Calculated properties

With HSE06, we obtain for Li₂GeS₃ (space group Cc, no. 9) a calculated E_g (direct) of 3.471 eV.
With PBE+D3(BJ), we obtain for ZnTe (+2.4% isotropic strain within the (001) plane) a min. optical phonon freq. at Γ (imag. as negative) of 189.0 1/cm.
Calculations on Ta₂SrBa₃O₉ (space group P3̄m1, no. 164) with PBEsol (remark: doubtful) yield a direction-averaged hole mass m_h (harmonic mean) of 1.512 m0.
With PBEsol, we obtain for ordered Ge₀.₅Si₀.₅C (space group P3m1, no. 156) (+2.4% isotropic strain within the (112̄0) plane) a strain component in the direction normal to (112̄0) of -0.691 %.